DFT results

- MgMnO7P2 (C2, No. 5), 300 K: r2SCAN+U upper cut-off frequency enclosing 50% of the integrated spectral thermal conductivity κ(ω) 169 cm-1, upper cut-off frequency enclosing 90% of the integrated spectral thermal conductivity κ(ω) 467 cm-1
- VSbO5 (C2/c), at 600 K: r2SCAN meta-GGA upper cut-off frequency enclosing 50% of the integrated spectral thermal conductivity κ(ω) 83 cm-1, upper cut-off frequency enclosing 90% of the integrated spectral thermal conductivity κ(ω) 297 cm-1